oxygen on two atomic layers of cobalt supported on the (111) face of copper was studied in BEEF-vdW (Quantum ESPRESSO, free layers: 2, k points: 12, layers: 4), where its adsorption energy E_ads of O at 1/4 monolayer equals -2.57 eV.

Within HSE06 (VASP), oxygen on Co(0001) at -4.5% strain is found to have an adsorption energy E_ads of O at 1/4 monolayer of -2.86 eV, an adsorption energy of oxygen on increasing the coverage from 1/4 to 1/2 ML of -0.33 eV and an adsorption-induced work-function shift ΔΦ at θ = 1/4 ML of 0.38 eV.

O on Ir(111) under -1.4% strain was studied in RPA (VASP, free layers: 3, layers: 6), where its adsorption energy E_ads of O at 1/4 monolayer equals -1.67 eV.

Within the mean of r2SCAN and BEEF-vdW, oxygen on two atomic layers of palladium supported on the (111) face of platinum is found to have an adsorption energy E_ads of O at 1/4 monolayer of -1.32 eV, an adsorption energy of oxygen on increasing the coverage from 1/4 to 1/2 ML of -0.66 eV, a differential adsorption energy of oxygen on going from 1/2 to 1 monolayer of 0.6 eV, an adsorption-induced work-function shift ΔΦ at θ = 1/4 ML of 0.50 eV, a perpendicular O vibrational frequency at 1/4 ML of 439 cm⁻¹ and a ΔE for exchanging the top two layers in the presence of oxygen of 0.00 eV per atom.